Simulation summary

1. amorphous InZnO_x (In/Zn = 1/1), O atom (bonded to 2 In and 1 Zn; 2.89 Å from the defect) at an O vacancy holding one H (charge +1; as H on metal; the missing O was bonded to 2 In and 1 Zn; nearest metals In at 2.0 Å, Zn at 2.1 Å, In at 2.2 Å, In at 3.1 Å and Zn at 3.7 Å): r2SCAN meta-GGA (remark: such values missed their lab check; a learned potential made the glass) ¹⁷O NMR quadrupolar coupling parameter C_Q 5.99 MHz, quadrupolar asymmetry parameter ηQ 0.54
2. am-InGaZnO4, O atom (bonded to 2 In, 1 Ga and 1 Zn; 3.43 Å from the defect) at an O vacancy holding one H (charge +1; as H on metal; the missing O was bonded to 1 In, 1 Ga and 1 Zn; nearest metals Zn at 2.0 Å, Ga at 2.0 Å, In at 2.5 Å, Ga at 2.7 Å and Ga at 3.1 Å): r2SCAN meta-GGA (remark: such values missed their lab check; a learned potential made the glass; the sign means little, as η is near 1) ¹⁷O NMR quadrupolar coupling parameter C_Q 0.57 MHz, quadrupolar asymmetry parameter ηQ 0.90
3. amorphous InZnO_x (In/Zn = 1/3), O atom (bonded to 1 In and 3 Zn; 4.00 Å from the defect) at interstitial H (charge -1; as a hydroxyl; nearest metals Zn at 2.3 Å, Zn at 2.4 Å, In at 2.7 Å, Zn at 2.7 Å and Zn at 2.8 Å): r2SCAN meta-GGA (remark: such values missed their lab check; a learned potential made the glass; it may ionize in a larger cell; metals trap two of the electrons, and in HSE06 such forms are almost never as stable as charge +1) ¹⁷O NMR quadrupolar coupling parameter C_Q 3.26 MHz, quadrupolar asymmetry parameter ηQ 0.18
4. amorphous In-Ga oxide (In:Ga = 1:1), O atom (bonded to 1 In and 2 Ga; 3.02 Å from the defect) at an O vacancy (charge 0; the missing O was bonded to 3 Ga; nearest metals Ga at 1.5 Å, Ga at 1.7 Å, Ga at 2.5 Å, In at 3.0 Å and Ga at 3.3 Å): r2SCAN meta-GGA (remark: such values missed their lab check; a learned potential made the glass) ¹⁷O NMR quadrupolar coupling parameter C_Q 5.83 MHz, quadrupolar asymmetry parameter ηQ 0.23
5. am-Ga2O3, O atom (bonded to 3 Ga; 1.43 Å from the defect) at an O vacancy (charge +2; the missing O was bonded to 3 Ga; nearest metals Ga at 1.9 Å, Ga at 2.1 Å, Ga at 2.3 Å, Ga at 3.0 Å and Ga at 3.1 Å): LAK on r2SCAN geometries (remark: such values missed their lab check; a learned potential made the glass; includes a lasting rearrangement of the glass) ¹⁷O NMR quadrupolar coupling parameter C_Q 5.82 MHz
6. a-InGaZnO (In:Ga:Zn = 3:1:2), O atom (bonded to 3 In and 1 Zn; 3.83 Å from the defect) at interstitial H (charge +1; as a hydroxyl; nearest metals In at 2.6 Å, In at 2.6 Å, In at 2.7 Å, In at 3.1 Å and In at 3.3 Å): LAK on r2SCAN geometries (remark: such values missed their lab check; a learned potential made the glass; the sign means little, as η is near 1) ¹⁷O NMR quadrupolar coupling parameter C_Q -1.29 MHz
7. a-InGaZnO (In:Ga:Zn = 3:1:1), O atom (bonded to 3 In at 2.10 to 2.14 Å) (the lower in coupling of 2 such), pristine, quenched model 3: r2SCAN with semicore states (remark: such values missed their lab check; a learned potential made the glass) ¹⁷O NMR quadrupolar coupling parameter C_Q 4.16 MHz
8. a-InGaZnO (In:Ga:Zn = 10:1:1), O atom (bonded to 4 In; to 3 In without the defect; 3.45 Å from the defect) at interstitial H (charge -1; as a hydroxyl; nearest metals In at 2.6 Å, In at 2.7 Å, In at 2.7 Å, In at 2.8 Å and In at 2.9 Å): r2SCAN meta-GGA (remark: such values missed their lab check; a learned potential made the glass; it may ionize in a larger cell; metals trap two of the electrons, and in HSE06 such forms are almost never as stable as charge +1) ¹⁷O NMR quadrupolar coupling parameter C_Q -2.34 MHz, quadrupolar asymmetry parameter ηQ 0.88
9. a-InGaZnO (In:Ga:Zn = 2:1:1), O atom (bonded to 2 In and 2 Zn; 3.87 Å from the defect) at interstitial H (charge +1; as a hydroxyl; nearest metals Zn at 2.4 Å, In at 2.6 Å, Zn at 2.6 Å, Ga at 2.7 Å and In at 2.8 Å): LAK on r2SCAN geometries (remark: such values missed their lab check; a learned potential made the glass; includes a lasting rearrangement of the glass) ¹⁷O NMR quadrupolar coupling parameter C_Q 3.31 MHz
10. a-InGaZnO (In:Ga:Zn = 4:2:3), O atom (bonded to 2 In and 1 Zn at 1.87 to 2.12 Å), pristine, quenched model 6: HSE06 on r2SCAN geometries (remark: such values missed their lab check; a learned potential made the glass) ¹⁷O NMR quadrupolar coupling parameter C_Q 4.93 MHz
11. a-InGaZnO (In:Ga:Zn = 1:2:1), O atom (bonded to 1 In, 1 Ga and 1 Zn; 2.98 Å from the defect) at an O vacancy (charge +2; the missing O was bonded to 2 Ga and 1 Zn; nearest metals Zn at 2.2 Å, Ga at 2.3 Å, Ga at 2.6 Å, Zn at 3.3 Å and Zn at 3.5 Å): HSE06 on r2SCAN geometries (remark: such values missed their lab check; a learned potential made the glass) ¹⁷O NMR quadrupolar coupling parameter C_Q -4.44 MHz
12. a-InGaZnO (In:Ga:Zn = 4:1:1), O atom (bonded to 3 In and 1 Ga at 1.88 to 2.58 Å), pristine, quenched model 3: r2SCAN with semicore states (remark: such values missed their lab check; a learned potential made the glass) ¹⁷O NMR quadrupolar coupling parameter C_Q -3.59 MHz
13. amorphous In-Ga oxide (In:Ga = 3:1), O atom (bonded to 3 In at 2.13 to 2.24 Å), defect-free, quenched sample 2: HSE06 on r2SCAN geometries (remark: such values missed their lab check; a learned potential made the glass) ¹⁷O NMR quadrupolar coupling parameter C_Q 3.93 MHz
14. amorphous In-Ga-Zn oxide (In:Ga:Zn = 5:1:6), O atom (bonded to 1 In, 1 Ga and 1 Zn; to 2 In, 1 Ga and 1 Zn without the defect; 2.60 Å from the defect) at an O vacancy holding two H (charge +2; as one H on metal and a hydroxyl; the missing O was bonded to 2 In and 1 Ga; nearest metals Ga at 1.7 Å, In at 2.1 Å, Zn at 3.2 Å, In at 3.3 Å and Zn at 3.4 Å): r2SCAN meta-GGA (remark: such values missed their lab check; a learned potential made the glass) ¹⁷O NMR quadrupolar coupling parameter C_Q 4.50 MHz, quadrupolar asymmetry parameter ηQ 0.39
15. a-InGaZnO (In:Ga:Zn = 2:3:1), O atom (bonded to 2 In and 1 Ga; to 3 In and 1 Ga without the defect; 2.19 Å from the defect) at an O vacancy holding one H (charge +1; as H on metal; the missing O was bonded to 1 In and 2 Ga; nearest metals Ga at 2.0 Å, In at 2.0 Å, Ga at 2.4 Å, Ga at 3.5 Å and Zn at 3.5 Å): HSE06 on r2SCAN geometries (remark: such values missed their lab check; a learned potential made the glass; the sign means little, as η is near 1) ¹⁷O NMR quadrupolar coupling parameter C_Q 4.59 MHz
16. a-InGaZnO (In:Ga:Zn = 2:2:1), O atom (bonded to 2 In and 2 Ga; 3.40 Å from the defect) at interstitial H (charge +1; as a hydroxyl; nearest metals Zn at 2.3 Å, Zn at 2.5 Å, In at 2.7 Å, Ga at 2.9 Å and Ga at 3.0 Å): HSE06 on r2SCAN geometries (remark: such values missed their lab check; a learned potential made the glass; includes a lasting rearrangement of the glass) ¹⁷O NMR quadrupolar coupling parameter C_Q -2.25 MHz